Relaxed structures from a DFT study of Be on Si's site at the C core of the basal 30° Shockley partial in SiC (P63mc)

They can include metastable forms and reference structures, such as a clean host or a free molecule. Learned potentials proposed many of the starting structures, and made any amorphous part.

The defect in the dipole's cell (BeC448Si447, net moment 2 μB), relaxed in r2SCAN:
896
Lattice="19.1785 -20.1684 -0.681 18.2296 20.1684 0.7312 0 0 12.3107" pbc="T T T"
C 20.711 -0.312 0.021
Si 17.147 0.315 0.041
Si 20.815 -2.2 0.14
C 15.404 -0.335 0.099
Si 11.866 0.29 0.055
C 17.268 -17.957 0.183
Si 20.835 -17.333 0.188
C 20.886 -15.442 0.244
C 20.898 -5.354 0.246
Si 19.104 -4.728 0.233
C 19.054 -2.834 0.165
C 24.433 -2.801 0.192
Si 15.493 -2.213 0.201
Si 26.207 -2.144 0.205
C 15.551 -15.434 0.28
Si 19.115 -14.808 0.255
C 19.14 -12.913 0.288
C 24.501 -12.928 0.31
Si 15.586 -12.285 0.323
Si 20.927 -12.29 0.288
C 15.593 -10.403 0.325
C 20.932 -10.398 0.301
Si 17.37 -9.77 0.302
Si 22.715 -9.765 0.322
C 17.363 -7.878 0.286
C 22.706 -7.862 0.317
Si 15.583 -7.257 0.301
Si 20.919 -7.245 0.285
C 15.564 -5.375 0.276
Si 13.783 -4.751 0.316
Si 24.473 -4.701 0.281
C 13.746 -2.863 0.284
Si 10.252 -2.314 0.341
C 13.805 -12.902 0.363
C 10.258 -10.39 0.428
C 26.288 -10.406 0.381
Si 12.038 -9.77 0.377
Si 28.073 -9.775 0.445
C 12.034 -7.891 0.359
Si 10.254 -7.281 0.419
Si 26.286 -7.218 0.39
C 10.25 -5.413 0.424
C 26.281 -5.302 0.359
C 28.067 -7.858 0.472
Si 8.48 -4.782 0.497
Si 29.896 -4.704 0.537
C 8.487 -2.907 0.536
C 31.673 -5.351 0.59
C 29.938 -2.801 0.594
Si 4.999 -2.22 0.647
Si 8.671 0.253 0.589
C 3.219 -2.845 0.661
Si 31.754 -2.194 0.68
C 5.071 -0.327 0.744
C 31.877 -0.297 0.824
Si 3.325 0.313 0.771
Si 35.42 0.321 0.827
Si 30.145 0.347 0.897
C 3.422 2.202 0.866
Si 7.058 2.785 0.927
C 8.848 2.116 0.972
C 30.202 2.244 1.019
Si 33.742 2.847 0.954
C 7.09 4.684 0.988
Si 5.307 5.335 0.958
Si 7.115 7.854 1.034
Si 28.484 2.976 1.141
Si 10.704 5.286 1.107
Si 32.02 5.379 1.066
C 10.691 7.207 1.117
C 12.5 4.677 1.248
C 28.491 4.828 1.163
Si 26.71 5.426 1.244
C 26.709 7.299 1.234
Si 12.475 7.841 1.195
Si 28.488 7.909 1.173
C 12.465 9.749 1.21
Si 24.926 10.402 1.229
C 24.929 12.281 1.224
Si 12.473 12.917 1.242
C 25.002 2.253 1.324
Si 12.52 2.772 1.318
C 23.185 4.754 1.328
Si 16.072 5.344 1.323
Si 21.402 5.374 1.347
C 16.054 7.244 1.282
C 21.386 7.265 1.312
Si 17.826 7.873 1.304
Si 23.152 7.899 1.287
C 17.819 9.764 1.291
C 23.15 9.777 1.267
Si 14.248 10.383 1.257
Si 19.595 10.398 1.292
C 14.253 12.289 1.278
C 19.604 12.292 1.298
Si 17.827 12.913 1.305
Si 23.159 12.91 1.27
C 17.852 14.804 1.335
C 23.174 14.792 1.299
Si 16.081 15.436 1.333
Si 21.411 15.431 1.334
C 14.348 2.187 1.428
C 19.717 2.216 1.44
Si 17.923 2.837 1.435
Si 23.223 2.868 1.38
C 17.869 4.726 1.363
C 16.13 17.333 1.391
Si 17.922 17.963 1.41
C 23.348 -0.298 1.54
Si 19.81 0.322 1.546
Si 25.072 0.355 1.452
C 17.999 19.859 1.487
C 18.067 -0.323 1.587
Si 14.454 0.301 1.605
C 19.928 -17.959 1.712
Si 18.167 -17.328 1.732
C 16.397 -2.847 1.741
C 21.732 -2.823 1.702
Si 18.151 -2.208 1.694
Si 23.5 -2.185 1.696
C 12.668 -0.355 1.704
C 18.214 -15.439 1.788
Si 16.448 -14.803 1.819
Si 21.794 -14.816 1.792
C 21.818 -12.916 1.825
Si 18.253 -12.288 1.832
Si 23.608 -12.296 1.846
C 18.26 -10.401 1.839
Si 20.04 -9.767 1.837
C 14.695 -7.88 1.849
C 20.031 -7.871 1.826
Si 18.248 -7.251 1.818
C 18.227 -5.364 1.785
C 23.583 -5.335 1.822
Si 16.442 -4.736 1.798
Si 21.781 -4.719 1.779
C 27.207 -2.722 1.82
Si 12.83 -2.228 1.814
C 16.47 -12.912 1.853
Si 12.925 -12.271 1.914
C 12.928 -10.397 1.907
C 23.61 -10.397 1.866
Si 14.703 -9.768 1.867
Si 25.395 -9.765 1.91
C 25.388 -7.85 1.918
Si 12.914 -7.262 1.886
Si 23.598 -7.234 1.861
C 12.896 -5.379 1.872
Si 11.115 -4.754 1.947
Si 27.192 -4.662 1.903
Si 9.365 -9.771 1.976
C 9.363 -7.898 1.964
Si 7.59 -7.274 2.023
Si 28.967 -7.231 2.028
C 7.598 -5.401 2.046
C 28.976 -5.319 2.045
C 11.069 -2.833 1.956
Si 5.839 -4.748 2.104
Si 7.667 -2.256 2.116
Si 29.051 -2.166 2.134
Si 32.583 -4.727 2.152
C 5.875 -2.856 2.161
C 32.631 -2.826 2.218
Si 2.348 -2.209 2.211
C 7.824 -0.367 2.193
Si 34.433 -2.203 2.258
C 2.416 -0.314 2.287
Si 0.666 0.319 2.309
Si 6.027 0.288 2.272
C 29.275 -0.293 2.44
C 34.52 -0.307 2.356
Si 32.768 0.33 2.389
Si 27.638 0.551 2.356
C 6.123 2.175 2.434
Si 4.345 2.819 2.421
C 32.846 2.219 2.488
C 4.393 4.713 2.481
Si 9.787 2.722 2.602
Si 31.1 2.866 2.557
C 9.793 4.643 2.616
C 31.126 4.751 2.611
Si 8.005 5.304 2.55
C 8.008 7.219 2.579
Si 9.796 7.842 2.644
C 27.623 2.369 2.707
Si 29.373 5.423 2.693
C 29.377 7.296 2.705
C 9.787 9.753 2.674
Si 11.571 10.385 2.739
Si 25.854 2.924 2.829
C 25.83 4.793 2.802
Si 13.394 5.321 2.785
Si 24.053 5.4 2.849
C 13.377 7.228 2.754
C 24.045 7.283 2.824
Si 15.154 7.86 2.807
Si 20.492 7.885 2.848
Si 25.817 7.907 2.779
C 15.144 9.757 2.803
C 20.487 9.771 2.83
C 25.816 9.778 2.76
Si 16.925 10.391 2.827
Si 22.261 10.404 2.81
C 11.57 12.298 2.767
C 16.932 12.29 2.839
C 22.268 12.291 2.811
Si 15.153 12.911 2.826
Si 20.495 12.915 2.838
C 11.612 2.135 2.896
C 22.365 2.23 2.941
Si 15.237 2.821 2.95
C 15.194 4.712 2.867
C 20.531 4.736 2.899
Si 18.743 5.361 2.893
C 18.723 7.255 2.851
C 15.178 14.807 2.856
C 20.516 14.801 2.867
Si 18.749 15.435 2.883
C 18.793 17.329 2.939
C 26.065 -0.247 3.012
C 17.043 2.206 2.983
Si 20.579 2.849 2.962
C 15.408 -0.334 3.142
C 20.711 -0.312 3.107
Si 17.151 0.312 3.097
Si 22.453 0.337 3.06
C 19.054 -2.833 3.247
Si 20.816 -2.2 3.221
C 17.269 -17.957 3.262
Si 20.835 -17.333 3.263
C 20.886 -15.442 3.32
Si 19.114 -14.808 3.332
C 20.898 -5.353 3.325
Si 19.104 -4.728 3.313
C 13.745 -2.866 3.341
C 24.451 -2.788 3.267
Si 15.492 -2.218 3.266
Si 26.236 -2.126 3.286
Si 11.797 0.26 3.299
C 15.552 -15.434 3.358
C 13.806 -12.902 3.441
C 19.14 -12.913 3.366
C 24.499 -12.924 3.387
Si 15.587 -12.285 3.4
Si 20.926 -12.29 3.365
C 15.593 -10.403 3.4
C 20.932 -10.398 3.379
Si 17.37 -9.77 3.379
Si 22.715 -9.765 3.399
C 12.034 -7.891 3.436
C 17.363 -7.878 3.362
C 22.706 -7.863 3.395
Si 15.583 -7.258 3.379
Si 20.918 -7.245 3.363
C 15.564 -5.375 3.351
C 26.284 -5.301 3.434
Si 13.783 -4.753 3.389
Si 24.479 -4.694 3.357
C 10.257 -10.389 3.507
C 26.288 -10.405 3.458
Si 12.038 -9.77 3.453
Si 28.073 -9.774 3.523
C 28.067 -7.857 3.549
Si 10.254 -7.283 3.488
Si 26.286 -7.218 3.466
C 10.249 -5.415 3.495
Si 8.477 -4.787 3.585
Si 29.895 -4.708 3.618
C 8.475 -2.916 3.646
Si 10.231 -2.312 3.601
C 31.673 -5.352 3.668
C 3.219 -2.844 3.733
C 29.937 -2.806 3.682
Si 5 -2.22 3.716
Si 31.752 -2.192 3.764
C 5.079 -0.327 3.786
Si 3.328 0.312 3.827
Si 8.595 0.264 3.836
C 31.866 -0.295 3.92
Si 35.424 0.321 3.907
C 3.422 2.202 3.938
Si 30.123 0.356 3.977
Si 7.035 2.802 4.011
Si 33.744 2.848 4.031
Si 5.301 5.341 4.036
C 8.81 2.139 4.072
C 30.212 2.241 4.103
C 7.081 4.695 4.067
Si 32.022 5.379 4.143
Si 7.114 7.856 4.112
C 10.219 -0.504 4.163
Si 28.49 2.936 4.22
C 28.487 4.803 4.247
Si 10.701 5.293 4.186
C 10.691 7.21 4.193
C 12.505 4.691 4.323
Si 26.712 5.419 4.321
C 26.711 7.295 4.312
Si 12.475 7.846 4.276
Si 28.487 7.91 4.252
C 12.465 9.752 4.288
C 23.151 9.777 4.344
Si 14.249 10.385 4.335
Si 24.926 10.403 4.306
C 24.93 12.282 4.301
Si 12.473 12.917 4.32
Si 23.159 12.911 4.345
C 25.006 2.265 4.4
Si 12.539 2.799 4.418
C 17.867 4.725 4.44
C 23.186 4.755 4.405
Si 16.074 5.345 4.406
Si 21.403 5.375 4.424
C 16.054 7.244 4.359
C 21.386 7.266 4.389
Si 17.827 7.874 4.382
Si 23.153 7.899 4.364
C 17.818 9.765 4.369
Si 19.596 10.398 4.37
C 14.253 12.289 4.355
C 19.604 12.292 4.376
Si 17.827 12.913 4.383
C 17.852 14.804 4.413
C 23.174 14.793 4.372
Si 16.082 15.435 4.411
Si 21.41 15.432 4.409
Si 25.119 0.382 4.511
C 14.361 2.194 4.502
C 19.709 2.215 4.515
Si 17.913 2.835 4.512
Si 23.223 2.871 4.456
C 16.131 17.333 4.47
Si 17.923 17.962 4.489
C 23.383 -0.29 4.61
Si 19.799 0.321 4.625
C 18.001 19.858 4.568
C 18.047 -0.319 4.665
Si 14.537 0.302 4.671
C 19.931 -17.96 4.791
Si 18.169 -17.329 4.81
C 16.385 -2.84 4.819
C 21.74 -2.819 4.777
Si 18.143 -2.206 4.772
Si 23.51 -2.179 4.77
C 12.847 -0.362 4.762
C 18.215 -15.44 4.866
Si 16.449 -14.803 4.898
Si 21.789 -14.811 4.87
C 16.47 -12.911 4.931
C 21.816 -12.913 4.903
Si 18.253 -12.288 4.91
Si 23.607 -12.295 4.925
C 18.259 -10.401 4.917
C 23.61 -10.396 4.944
Si 14.708 -9.774 4.945
Si 20.039 -9.767 4.915
C 14.706 -7.892 4.927
C 20.03 -7.871 4.903
Si 18.246 -7.25 4.896
Si 23.599 -7.233 4.937
C 12.929 -5.415 4.95
C 18.223 -5.363 4.863
C 23.585 -5.334 4.896
Si 16.436 -4.733 4.876
Si 21.785 -4.717 4.856
C 27.199 -2.732 4.902
Si 12.874 -2.253 4.889
Si 12.926 -12.271 4.991
C 12.929 -10.396 4.985
Si 25.395 -9.764 4.988
C 9.366 -7.889 5.043
C 25.389 -7.849 4.995
Si 12.931 -7.281 4.964
Si 11.155 -4.832 5.021
Si 27.189 -4.668 4.981
C 11.168 -3.005 5.025
Si 9.366 -9.767 5.055
Si 7.589 -7.274 5.102
Si 28.966 -7.233 5.107
C 7.59 -5.404 5.126
C 28.974 -5.323 5.124
Si 5.829 -4.754 5.182
Si 32.584 -4.728 5.23
C 5.843 -2.869 5.24
Si 7.603 -2.249 5.197
Si 29.025 -2.167 5.208
C 32.635 -2.829 5.295
Si 2.355 -2.209 5.289
Si 34.435 -2.204 5.336
C 7.611 -0.358 5.29
C 2.436 -0.313 5.364
C 34.525 -0.307 5.433
Si 0.675 0.317 5.387
Si 5.926 0.304 5.361
C 29.17 -0.268 5.485
Si 32.777 0.331 5.46
C 6.089 2.189 5.51
Si 4.328 2.832 5.499
C 32.85 2.22 5.567
Si 31.107 2.87 5.632
C 4.384 4.721 5.558
Si 8.002 5.308 5.628
Si 9.795 2.742 5.672
C 9.794 4.654 5.692
C 31.128 4.753 5.689
C 8.008 7.221 5.657
Si 9.796 7.843 5.725
C 27.598 2.361 5.784
Si 29.375 5.423 5.764
C 13.375 7.23 5.832
C 29.377 7.296 5.78
C 9.787 9.753 5.752
C 25.817 9.78 5.838
Si 11.571 10.386 5.818
C 11.57 12.298 5.844
C 10.243 -0.509 5.903
Si 25.832 2.934 5.911
C 15.191 4.715 5.949
C 25.826 4.796 5.883
Si 13.393 5.326 5.876
Si 24.05 5.404 5.927
C 18.724 7.255 5.928
C 24.045 7.285 5.901
Si 15.154 7.861 5.887
Si 20.492 7.885 5.925
Si 25.818 7.908 5.856
C 15.144 9.758 5.881
C 20.487 9.771 5.907
Si 16.925 10.391 5.905
Si 22.262 10.404 5.888
C 16.932 12.29 5.917
C 22.269 12.292 5.889
Si 15.153 12.911 5.904
Si 20.496 12.915 5.915
C 15.178 14.806 5.934
C 20.518 14.802 5.945
Si 27.616 0.551 6
C 11.635 2.161 5.95
C 22.365 2.231 6.015
Si 15.233 2.825 6.042
Si 20.577 2.849 6.037
C 20.531 4.737 5.975
Si 18.743 5.36 5.971
Si 18.751 15.435 5.961
C 18.797 17.331 6.018
C 25.993 -0.277 6.101
Si 22.459 0.338 6.128
C 17.038 2.208 6.064
C 20.716 -0.311 6.176
Si 11.867 0.277 6.215
Si 17.145 0.315 6.196
C 17.269 -17.957 6.34
Si 20.835 -17.332 6.344
C 19.056 -2.833 6.321
C 24.441 -2.797 6.348
Si 20.818 -2.199 6.296
C 15.397 -0.325 6.253
C 15.552 -15.434 6.437
C 20.885 -15.442 6.399
Si 19.115 -14.808 6.411
C 19.14 -12.913 6.443
Si 20.926 -12.29 6.444
C 17.362 -7.877 6.442
Si 20.919 -7.244 6.44
C 15.562 -5.372 6.432
C 20.898 -5.353 6.401
Si 19.105 -4.727 6.389
Si 24.475 -4.701 6.436
C 13.74 -2.853 6.442
Si 15.491 -2.211 6.358
Si 26.22 -2.157 6.37
C 13.806 -12.902 6.519
C 24.499 -12.926 6.465
Si 15.587 -12.285 6.479
C 15.593 -10.402 6.481
C 20.932 -10.398 6.457
C 26.288 -10.404 6.536
Si 12.037 -9.77 6.532
Si 17.37 -9.769 6.457
Si 22.715 -9.764 6.477
C 12.034 -7.891 6.514
C 22.707 -7.861 6.472
Si 15.582 -7.256 6.457
Si 26.286 -7.219 6.545
C 26.282 -5.303 6.514
Si 13.78 -4.747 6.474
Si 10.251 -2.31 6.496
C 10.258 -10.39 6.584
Si 28.073 -9.775 6.602
C 28.067 -7.858 6.628
Si 10.254 -7.28 6.575
C 10.25 -5.411 6.58
C 31.672 -5.351 6.746
Si 8.48 -4.78 6.652
Si 29.895 -4.707 6.692
C 8.487 -2.904 6.69
C 29.936 -2.801 6.749
Si 8.66 0.251 6.74
C 3.219 -2.844 6.817
Si 4.999 -2.22 6.803
Si 31.753 -2.198 6.836
C 5.072 -0.327 6.899
Si 3.325 0.313 6.927
C 31.87 -0.298 6.98
Si 35.422 0.321 6.985
Si 30.147 0.358 7.045
C 3.421 2.203 7.021
C 8.812 2.118 7.112
Si 7.033 2.79 7.075
Si 33.744 2.848 7.11
C 7.083 4.687 7.142
Si 5.302 5.338 7.113
C 30.208 2.245 7.175
Si 32.021 5.379 7.222
Si 7.113 7.856 7.191
Si 28.494 2.97 7.3
C 28.488 4.819 7.32
Si 10.697 5.292 7.272
C 10.69 7.21 7.273
Si 28.488 7.909 7.329
C 12.498 4.693 7.405
Si 26.708 5.425 7.401
C 16.055 7.245 7.437
C 26.71 7.297 7.39
Si 12.476 7.846 7.359
Si 23.152 7.899 7.442
C 12.464 9.753 7.366
C 17.819 9.765 7.447
C 23.151 9.777 7.422
Si 14.248 10.385 7.414
Si 19.596 10.398 7.447
Si 24.926 10.402 7.384
C 14.253 12.29 7.433
C 24.929 12.282 7.38
Si 12.473 12.917 7.398
Si 23.159 12.91 7.425
C 24.997 2.258 7.481
Si 12.531 2.807 7.514
Si 23.215 2.871 7.535
C 17.868 4.727 7.516
C 23.184 4.755 7.483
Si 16.073 5.345 7.49
Si 21.401 5.375 7.502
C 21.385 7.266 7.467
Si 17.826 7.873 7.46
C 19.604 12.292 7.454
Si 17.827 12.913 7.461
C 17.852 14.804 7.491
C 23.174 14.792 7.455
Si 16.081 15.435 7.489
Si 21.411 15.432 7.49
C 16.13 17.333 7.548
Si 25.07 0.37 7.616
C 14.341 2.198 7.59
C 19.712 2.216 7.589
Si 17.916 2.837 7.592
Si 17.923 17.963 7.566
C 18 19.859 7.644
C 18.064 -0.321 7.738
C 23.355 -0.297 7.696
Si 19.806 0.323 7.699
Si 18.149 -2.207 7.848
Si 14.452 0.311 7.771
C 19.929 -17.959 7.869
Si 18.168 -17.328 7.888
C 18.214 -15.439 7.944
Si 21.793 -14.815 7.948
C 18.226 -5.364 7.939
Si 21.782 -4.719 7.934
C 16.396 -2.845 7.894
C 21.735 -2.822 7.856
Si 23.502 -2.186 7.853
C 12.662 -0.33 7.869
Si 16.449 -14.803 7.975
C 16.471 -12.912 8.008
C 21.818 -12.916 7.98
Si 18.253 -12.288 7.988
Si 23.607 -12.296 8.002
C 18.26 -10.401 7.994
C 23.61 -10.397 8.022
Si 14.703 -9.768 8.023
Si 20.04 -9.767 7.993
C 14.695 -7.879 8.004
C 20.031 -7.871 7.981
Si 12.914 -7.26 8.041
Si 18.248 -7.251 7.974
Si 23.598 -7.234 8.016
C 12.894 -5.376 8.027
C 23.583 -5.335 7.976
Si 16.441 -4.734 7.953
C 27.202 -2.731 7.98
Si 12.826 -2.217 7.978
Si 12.925 -12.271 8.069
C 12.928 -10.397 8.062
Si 9.365 -9.77 8.132
Si 25.395 -9.765 8.066
C 9.363 -7.897 8.119
C 25.388 -7.85 8.074
Si 11.114 -4.75 8.103
Si 27.19 -4.67 8.061
C 11.067 -2.825 8.111
Si 7.59 -7.272 8.179
Si 28.967 -7.232 8.185
C 7.599 -5.398 8.201
C 28.975 -5.32 8.201
Si 5.84 -4.747 8.26
Si 32.582 -4.727 8.308
C 5.876 -2.855 8.316
Si 7.668 -2.255 8.273
Si 29.038 -2.178 8.284
C 7.827 -0.366 8.348
C 32.629 -2.825 8.374
Si 2.349 -2.208 8.367
Si 34.432 -2.204 8.414
C 2.417 -0.314 8.443
Si 6.027 0.289 8.428
C 34.515 -0.306 8.511
Si 0.667 0.319 8.465
Si 32.763 0.331 8.545
C 29.229 -0.287 8.563
Si 27.61 0.549 8.647
C 6.12 2.176 8.591
C 32.845 2.22 8.644
Si 4.343 2.82 8.578
C 4.392 4.713 8.637
Si 9.734 2.721 8.733
Si 31.101 2.868 8.717
Si 8.002 5.307 8.708
C 8.006 7.221 8.734
C 9.783 4.641 8.767
C 31.126 4.752 8.767
Si 29.372 5.421 8.849
Si 9.796 7.84 8.806
C 9.787 9.753 8.829
C 11.502 2.076 8.908
C 27.609 2.359 8.857
C 13.379 7.23 8.905
C 29.376 7.295 8.859
Si 25.817 7.908 8.935
C 25.816 9.778 8.915
Si 11.571 10.385 8.897
C 11.57 12.298 8.922
Si 25.836 2.929 8.992
C 15.194 4.712 9.025
C 25.827 4.793 8.959
Si 13.387 5.311 8.974
Si 18.742 5.359 9.049
Si 24.05 5.402 9.006
C 18.723 7.255 9.006
C 24.044 7.283 8.979
Si 15.151 7.86 8.963
Si 20.491 7.885 9.003
C 15.145 9.758 8.959
C 20.487 9.771 8.985
Si 16.924 10.391 8.983
Si 22.261 10.404 8.966
C 16.932 12.291 8.995
C 22.268 12.291 8.966
Si 15.152 12.911 8.982
Si 20.495 12.915 8.993
C 15.177 14.807 9.012
C 20.516 14.802 9.023
Si 18.749 15.435 9.039
C 17.046 2.208 9.133
C 22.359 2.23 9.093
Si 15.221 2.818 9.147
Si 20.573 2.849 9.115
C 20.53 4.736 9.053
C 18.794 17.329 9.095
C 26.049 -0.255 9.178
Si 22.444 0.337 9.214
C 15.406 -0.334 9.296
C 20.704 -0.312 9.256
Si 17.147 0.317 9.252
C 17.268 -17.957 9.417
Si 20.837 -17.333 9.42
C 19.053 -2.834 9.4
C 24.448 -2.79 9.425
Si 15.491 -2.213 9.421
Si 20.814 -2.199 9.375
C 15.552 -15.433 9.513
C 20.886 -15.442 9.477
Si 19.115 -14.808 9.488
C 19.14 -12.913 9.521
C 24.498 -12.924 9.543
Si 20.927 -12.29 9.521
C 20.932 -10.398 9.534
Si 17.37 -9.77 9.534
C 17.363 -7.878 9.517
Si 15.583 -7.257 9.534
Si 20.918 -7.245 9.518
C 15.564 -5.374 9.506
C 20.897 -5.354 9.48
Si 13.783 -4.751 9.544
Si 19.104 -4.727 9.468
Si 24.477 -4.697 9.514
C 13.744 -2.864 9.496
Si 26.232 -2.14 9.452
Si 11.795 0.297 9.506
C 13.806 -12.902 9.596
Si 15.587 -12.285 9.555
C 15.593 -10.402 9.555
C 26.288 -10.405 9.614
Si 12.037 -9.77 9.608
Si 22.715 -9.765 9.555
C 12.034 -7.891 9.591
C 22.706 -7.863 9.55
Si 10.254 -7.282 9.643
Si 26.286 -7.22 9.623
C 10.249 -5.414 9.65
C 26.282 -5.303 9.591
C 10.257 -10.388 9.661
Si 28.073 -9.776 9.679
C 28.067 -7.858 9.705
Si 8.479 -4.785 9.741
C 31.67 -5.35 9.824
Si 29.893 -4.704 9.774
C 8.477 -2.913 9.802
C 29.929 -2.797 9.835
Si 10.234 -2.304 9.76
C 3.22 -2.844 9.888
Si 5.001 -2.22 9.872
Si 31.746 -2.192 9.918
C 5.081 -0.326 9.943
Si 3.33 0.312 9.984
Si 8.598 0.268 9.997
C 31.844 -0.293 10.068
Si 35.422 0.321 10.062
C 3.425 2.202 10.097
Si 30.099 0.365 10.151
C 8.807 2.139 10.229
Si 7.039 2.802 10.172
Si 33.743 2.848 10.187
C 7.08 4.694 10.223
Si 5.302 5.341 10.193
C 10.221 -0.499 10.335
C 30.201 2.245 10.255
Si 10.73 5.263 10.344
Si 32.021 5.379 10.299
C 10.687 7.203 10.346
Si 7.114 7.854 10.269
Si 28.477 2.937 10.391
C 28.484 4.802 10.398
Si 12.472 7.836 10.431
Si 28.487 7.911 10.407
C 12.465 9.749 10.444
C 12.498 4.67 10.459
Si 26.709 5.421 10.479
C 16.054 7.243 10.514
C 21.385 7.266 10.544
C 26.71 7.296 10.467
Si 17.824 7.873 10.538
Si 23.152 7.9 10.52
C 17.819 9.765 10.524
C 23.151 9.778 10.499
Si 14.247 10.383 10.491
Si 19.595 10.398 10.525
Si 24.926 10.403 10.461
C 14.252 12.29 10.511
C 19.604 12.292 10.532
C 24.93 12.283 10.456
Si 12.472 12.917 10.476
Si 17.827 12.913 10.539
Si 23.159 12.911 10.5
C 23.175 14.793 10.528
C 24.997 2.262 10.555
Si 23.218 2.87 10.611
C 17.868 4.724 10.596
C 23.183 4.755 10.56
Si 16.071 5.341 10.562
Si 21.401 5.375 10.58
C 17.852 14.804 10.569
Si 16.082 15.435 10.566
Si 21.411 15.432 10.565
C 16.131 17.333 10.625
Si 17.923 17.963 10.644
Si 25.096 0.373 10.682
C 14.397 2.18 10.674
C 19.71 2.215 10.669
Si 17.913 2.832 10.668
C 17.999 19.859 10.722
C 18.046 -0.32 10.819
C 23.361 -0.291 10.756
Si 14.541 0.328 10.831
Si 19.796 0.321 10.778
Be 12.689 2.844 10.776
C 19.931 -17.96 10.946
C 21.735 -2.821 10.932
Si 18.142 -2.206 10.926
Si 23.502 -2.178 10.926
C 12.859 -0.367 10.926
Si 18.169 -17.329 10.965
C 18.215 -15.44 11.021
Si 21.791 -14.812 11.026
C 18.223 -5.363 11.017
Si 16.436 -4.733 11.031
Si 21.783 -4.718 11.011
C 16.385 -2.842 10.972
Si 12.878 -2.25 11.047
Si 16.448 -14.803 11.053
C 16.47 -12.911 11.086
C 21.816 -12.914 11.058
Si 12.925 -12.27 11.145
Si 18.253 -12.288 11.065
Si 23.608 -12.296 11.081
C 12.929 -10.395 11.14
C 18.259 -10.401 11.072
C 23.61 -10.397 11.1
Si 14.708 -9.774 11.1
Si 20.039 -9.768 11.07
Si 25.395 -9.765 11.144
C 14.706 -7.892 11.082
C 20.03 -7.871 11.059
Si 12.931 -7.282 11.119
Si 18.246 -7.251 11.051
Si 23.598 -7.234 11.093
C 12.929 -5.417 11.104
C 23.583 -5.336 11.052
Si 27.188 -4.667 11.139
C 27.196 -2.735 11.058
Si 9.366 -9.767 11.21
C 9.366 -7.889 11.197
C 25.388 -7.85 11.151
Si 11.156 -4.832 11.176
C 11.171 -3.006 11.18
Si 7.589 -7.274 11.257
Si 28.967 -7.232 11.262
C 7.591 -5.404 11.281
C 28.974 -5.322 11.279
Si 5.83 -4.753 11.338
Si 32.583 -4.727 11.385
C 5.844 -2.869 11.396
C 32.633 -2.827 11.448
Si 2.355 -2.209 11.444
Si 7.605 -2.247 11.355
Si 29.02 -2.154 11.371
C 7.614 -0.356 11.449
Si 34.433 -2.203 11.489
C 2.436 -0.313 11.519
Si 0.675 0.317 11.541
Si 5.93 0.305 11.519
C 34.52 -0.306 11.584
Si 32.77 0.333 11.615
C 29.155 -0.261 11.652
C 6.098 2.189 11.672
C 32.846 2.221 11.719
Si 4.335 2.831 11.658
C 4.387 4.721 11.715
Si 9.853 2.728 11.83
Si 31.1 2.869 11.791
C 9.801 4.646 11.849
C 31.126 4.753 11.843
Si 8.015 5.301 11.783
C 8.009 7.218 11.812
C 27.59 2.373 11.934
Si 29.373 5.425 11.919
C 29.377 7.297 11.933
Si 9.797 7.837 11.875
C 9.788 9.751 11.907
C 25.822 4.799 12.037
Si 13.379 5.291 12
C 13.375 7.219 11.987
Si 15.149 7.855 12.04
Si 25.816 7.909 12.012
C 15.143 9.755 12.036
C 25.817 9.781 11.992
Si 11.571 10.384 11.972
Si 22.262 10.404 12.043
C 11.569 12.298 12
C 22.269 12.292 12.044
C 10.245 -0.52 12.065
C 11.639 2.135 12.107
Si 25.835 2.934 12.063
C 15.193 4.708 12.104
C 20.531 4.736 12.131
Si 18.743 5.359 12.125
Si 24.049 5.404 12.083
C 18.723 7.255 12.084
C 24.043 7.286 12.056
Si 20.492 7.885 12.081
C 20.487 9.771 12.063
Si 16.923 10.39 12.06
C 16.931 12.289 12.072
Si 15.152 12.911 12.059
Si 20.496 12.915 12.071
C 15.178 14.806 12.089
C 20.518 14.803 12.1
Si 18.751 15.435 12.117
C 25.951 -0.286 12.219
C 17.057 2.206 12.23
C 22.364 2.23 12.172
Si 15.24 2.809 12.176
Si 20.577 2.848 12.193
C 18.797 17.331 12.173
Si 22.454 0.337 12.283
Si 27.589 0.555 12.293
